r2SCAN+rVV10 predicts that ferroelectric orthorhombic (Pca2_1) HfO2(111) sandwiched between short-circuited Si-terminated CoSi2(111) electrodes (6 cation planes thick, fluorite-type CoSi2 strained to fit the film, abrupt single-domain model, polarization counted from cubic fluorite, planes counted from the interface that the polarization points away from) (remark: not checked against measurements; the electrode is strained by up to 5.3%) has a N(E_F) in cation plane 1 of 0.025 per eV per cation, a N(E_F) in cation plane 2 of 0.0012 per eV per cation, a N(E_F) in cation plane 3 of 6.5e-05 per eV per cation, a N(E_F) in cation plane 4 of 6.2e-05 per eV per cation, a N(E_F) in cation plane 5 of 0.0019 per eV per cation and a N(E_F) in cation plane 6 of 0.031 per eV per cation. DFT (PBEsol) predicts that the band of the bend of OH bonded to Si (mixed with the Si-O stretch of OH bonded to Si; the higher in wavenumber of 2 such; 4 modes per cell) at the reacting site after the step Hf-O-H* + HfCl4 → Hf-O-HfCl3* + HCl (earlier: HfCl4 binds at O-H and loses Cl as HCl, then H2O replaces the grafted group's Cl with OH, releasing HCl (three times)) on (101)-oriented alpha-cristobalite SiO2 with 4.9 Q3 Si-OH surface sites per nm² (cell covering 1.6 square nanometres) (remark: not checked against measurements; the product may have lower forms; rough, from few k-points) has an in-plane infrared intensity I_x + I_y per cell of 490 km/mol. transition-state theory on optB88-vdW//r2SCAN+rVV10 gives the reaction Hf(NMe2)4 → C8H23HfN4* + H* (by C-H scission; Hf(NMe2)4 = tetrakis(dimethylamido)hafnium) at a full inhibitor layer of butanethiol (bound by BuSH → C4H9S* + ½ H2; 5.7 per nm²) on bare Ru(0001) (1.57 nm² cell, gas at 10 Pa) (remark: not checked against measurements; a surface atom is drawn up, over an unknown barrier; from a constrained structure, not a true saddle; with estimated vibrations) an activation energy for reaction out of the adsorbed state from the Arrhenius equation at 250 °C of 4.74 eV, a log10(k/s⁻¹) from the adsorbed state at 250 °C of -37.0 and a log10 of the reaction probability at 250 °C of -49.9. HSE06 hybrid DFT gives substitutional N at the O site in a-InGaZnO with In:Ga:Zn = 3:2:1 (first coordination shell of the O site before defect formation: Ga 1.87 Å, Zn 2.04 Å, Zn 2.09 Å, In 2.10 Å) (remark: a learned potential made the glass; not checked against measurements, and a related check on crystals missed; one site in one model) an energy of reaction of ½N2 with the oxygen vacancy of charge 0 to give a filled site of charge -1 (Fermi level at the bottom of the conduction band, negative if energetically favourable) of 0.06 eV and an energy of reaction of ½N2 with the oxygen vacancy of charge +2 to give a filled site of charge -1 (Fermi level at the bottom of the conduction band, negative if energetically favourable) of 0.11 eV. r2SCAN on HSE06 geometries predicts that La on Zr's site in monoclinic ZrO2 [P21/c] (charge +1, spin 1, about C1 symmetry, nucleus: Zr with 7 O at 2.03 to 2.45 Å, 2.06 Å from the atom with the most spin) (remark: a lower, rearranged state exists; the isotropic part lacks core polarization; in a test radical the isotropic part was over 25% off the all-electron value) has a ⁹¹Zr dipolar hyperfine term T (A∥ = a_iso + 2T) of 0.38 MHz. ωB97M-V//ωB97X-D3(BJ) predicts that the gas-phase ion-pair formation e⁻ + GeH3(tBu) → GeH3⁻ + tBu⁺ + e⁻ (remark: not checked against measurements) has a reaction threshold energy from thermochemistry at 0 K of 7.92 eV. DFT (PBEsol) predicts that the (112) surface of iridium [Fm-3m, No. 225] (non-reconstructed, misoriented from the (111) plane) (remark: not checked against measurements) has a surface energy σ of 3.17 J m-2. HSE06 hybrid DFT gives interstitial H in amorphous InGaZnO4 of low density (5.24 g/cm³) (mean over 4 sites with 2 In around the hydroxyl's O) (remark: a learned potential made the glass; not checked against measurements) a minimum activation energy for a single proton jump to another O, charge state +1 of 0.57 eV. rev-vdW-DF2 predicts that Co/Si-terminated CoSi(100) with adsorbed Co(CH2CHCH)(CO)3 has a shortest adsorbate-surface Co-Co bond length of 2.55 Å, a smallest bond length between Co of the adsorbate and Si of the surface of 2.71 Å, a smallest bond length between C of the adsorbate and Si of the surface of 1.86 Å, a smallest bond length between C of the adsorbate and Co of the surface of 1.85 Å, a smallest bond length between O of the adsorbate and Co of the surface of 2.15 Å and a longest intra-adsorbate Co-C bond length of 2.15 Å. HSE06 on r2SCAN+rVV10 geometries predicts that centrosymmetric orthorhombic (Pbcn) Hf0.5Zr0.5O2 with Ge dopants on 18.8% of the metal sites (zero pressure, one Hf13Zr13Ge6O64 SQS) (remark: not checked against measurements) has a computed band gap E_g (counting any defect levels) of 5.57 eV. rev-vdW-DF2 gives the band of the wag of H bonded to two Si (mixed with the rock of SiH2 bonded to Ge and Si; wag of SiH2 bonded to Si; one mode per cell) at the reacting site after the step Si2H6(g) → Si2H5* + H* (at the two atoms of one dimer (bare Si and bare Ge)) on silicon (001) (clean, 2x1 reconstruction) (cell covering 2.4 square nanometres) (remark: the product may have lower forms) a harmonic frequency of 462 cm⁻¹. LAK on r2SCAN geometries gives an In atom (neighbours O at 2.05, 2.11, 2.16, 2.17 and 2.18 Å; nearest metal Zn at 3.06 Å; 2.52 Å from the defect) at interstitial H (charge +1; as a hydroxyl; nearest metals In at 2.5 Å, Ga at 2.7 Å, In at 2.7 Å, In at 2.8 Å and In at 3.1 Å) in amorphous multicomponent oxide with In, Ga and Zn cations in a mole ratio of 2:1:1 (remark: such values missed their lab check, which had only other elements; a learned potential made the glass; the sign means little, as η is near 1) a QCC C_Q for In-115 of 299 MHz and an asymmetry parameter η of the electric field gradient tensor of 0.90.